First-principles data

r²SCAN+rVV10 on rev-vdW-DF2 geometries run on bare Al(111), ordered monolayer of the alcohol C12H26O (R-OH → RO* + ½ H2, R = dodecyl) (remark: this kind of calculation missed its lab check) finished: packing density with the lowest energy per molecule among 3.63, 4.15 and 4.84 = 4.15 molecules/nm²
r²SCAN+rVV10 on rev-vdW-DF2 geometries run on bare NiAl(110), ordered monolayer of the alcohol C12H26O (R-OH → RO* + ½ H2, R = dodecyl) (remark: this kind of calculation missed its lab check) finished: packing density with the lower energy per molecule (3.46 vs. 4.33) = 4.33 molecules/nm²
r²SCAN+rVV10 on rev-vdW-DF2 geometries run on clean h-La2O3(0001) surface, ordered monolayer of the phosphonic acid C10H6F17O3P (R-PO(OH)2 → RPO3H* + H*, R = 1H,1H,2H,2H-perfluorodecyl, H* on a surface anion) (remark: this kind of calculation missed its lab check; at one density or more, protons moved, so the layer isn't quite the equation's product; at one density or more, includes a rearrangement of the surface) finished: packing density with the lowest energy per molecule among 2.49, 2.99 and 3.74 = 2.99 molecules/nm²
rev-vdW-DF2 run on uncoated GaN(10-10) substrate, ordered monolayer of the sulfonic acid C12H26O3S (R-SO3H → RSO3* + H*, R = dodecyl, H* on a surface anion) (remark: this kind of calculation missed its lab check) finished: packing density with the lowest energy per molecule among 2.43, 3.04 and 4.06 = 3.04 molecules/nm²
r²SCAN+rVV10 on rev-vdW-DF2 geometries run on pristine Pt(111), ordered monolayer of the amine C12H27N (R-NH2 → RNH2*, R = dodecyl) (remark: this kind of calculation missed its lab check) finished: packing density with the lowest energy per molecule among 3.75, 4.28 and 5 = 3.75 molecules/nm²
BEEF-vdW on rev-vdW-DF2 geometries run on bare tetragonal SrTiO3(001), TiO2-ended, ordered monolayer of the thiol C8H18S (R-SH → RS* + H*, R = octyl, H* on a surface anion) (remark: this kind of calculation missed its lab check; at one density or more, protons moved, so the layer isn't quite the equation's product) finished: packing density with the lower energy per molecule (3.3 vs. 4.95) = 3.30 molecules/nm²
BEEF-vdW on rev-vdW-DF2 geometries run on uncoated ZrN(100) substrate, ordered monolayer of the amine C8H19N (R-NH2 → RNH2*, R = octyl) (remark: this kind of calculation missed its lab check) finished: packing density with the lowest energy per molecule among 3.18, 3.82 and 4.77 = 3.18 molecules/nm²
BEEF-vdW on rev-vdW-DF2 geometries run on hydroxylated alpha-Al2O3(1-102), 4.1 terminal OH nm⁻² and 4.1 bridging OH nm⁻², ordered monolayer of the aminosilane C14H16F17NSi (O-H* + R-SiMe2(NMe2) → O-SiMe2R* + HNMe2, R = 1H,1H,2H,2H-perfluorodecyl) (remark: this kind of calculation missed its lab check) finished: packing density with the lower energy per molecule (2.05 vs. 2.74) = 2.05 molecules/nm²
rev-vdW-DF2 run on bare Ni(111), ordered monolayer of the phosphonic acid C18H39O3P (R-PO(OH)2 → RPO3H* + ½ H2, R = octadecyl) (remark: this kind of calculation missed its lab check) finished: packing density with the lowest energy per molecule among 3.21, 3.85 and 4.81 = 3.21 molecules/nm²
r²SCAN+rVV10 on rev-vdW-DF2 geometries run on pristine Nb(110), ordered monolayer of the phosphonic acid C12H27O3P (R-PO(OH)2 → RPO3H* + ½ H2, R = dodecyl) (remark: this kind of calculation missed its lab check) finished: packing density with the lowest energy per molecule among 3.72, 4.34 and 5.21 = 3.72 molecules/nm²
rev-vdW-DF2 run on pristine Ir(111), ordered monolayer of the thiol C11H24S (R-SH → RS* + ½ H2, R = undecyl) (remark: this kind of calculation missed its lab check) finished: packing density with the lowest energy per molecule among 3.93, 4.49 and 5.24 = 3.93 molecules/nm²
rev-vdW-DF2 run on pristine Ag(111), ordered monolayer of the thiol C11H24OS (R-SH → RS* + ½ H2, R = 11-hydroxyundecyl) (remark: this kind of calculation missed its lab check; without the metal adatoms that real thiolates bind) finished: packing density with the lowest energy per molecule among 3.97, 4.63 and 5.56 = 4.63 molecules/nm²
BEEF-vdW on rev-vdW-DF2 geometries run on pristine (001) facet of monoclinic-phase ZrO2, ordered monolayer of the phosphonic acid C4H11O3P (R-PO(OH)2 → RPO3H* + H*, R = butyl, H* on a surface anion) (remark: this kind of calculation missed its lab check; at one density or more, protons moved, so the layer isn't quite the equation's product; at one density or more, includes a rearrangement of the surface) finished: packing density with the lower energy per molecule (2.48 vs. 3.73) = 2.48 molecules/nm²
rev-vdW-DF2 run on clean anatase TiO2(101) surface, ordered monolayer of the carboxylic acid C12H24O3 (R-COOH → RCOO* + H*, R = 11-hydroxyundecyl, H* on a surface anion) (remark: this kind of calculation missed its lab check) finished: packing density with the lowest energy per molecule among 2.58, 3.45 and 5.17 = 5.17 molecules/nm²
r²SCAN+rVV10 on rev-vdW-DF2 geometries run on bare RuAl(110), ordered monolayer of the phosphonic acid C11H25O4P (R-PO(OH)2 → RPO3H* + ½ H2, R = 11-hydroxyundecyl) (remark: this kind of calculation missed its lab check; r2SCAN+rVV10's magnetism here may be an artefact) finished: packing density with the lower energy per molecule (3.19 vs. 3.99) = 3.19 molecules/nm²
optB88-vdW on rev-vdW-DF2 geometries run on bare rutile SnO2(110), ordered monolayer of the phosphonic acid C6H6F9O3P (R-PO(OH)2 → RPO3H* + H*, R = 1H,1H,2H,2H-perfluorohexyl, H* on a surface anion) (remark: this kind of calculation missed its lab check; sensitive to the slab's thickness; at one density or more, a proton has passed between the heads, so the equation gives their average form; at one density or more, protons moved, so the layer isn't quite the equation's product) finished: packing density with the lowest energy per molecule among 1.86, 2.33 and 3.11 = 1.86 molecules/nm²
BEEF-vdW on rev-vdW-DF2 geometries run on pristine Au(111), ordered monolayer of the phosphonic acid C11H23O3P (R-PO(OH)2 → RPO3H* + ½ H2, R = undec-10-enyl) (remark: this kind of calculation missed its lab check; without the herringbone reconstruction) finished: packing density with the lowest energy per molecule among 3.43, 3.92 and 4.58 = 3.43 molecules/nm²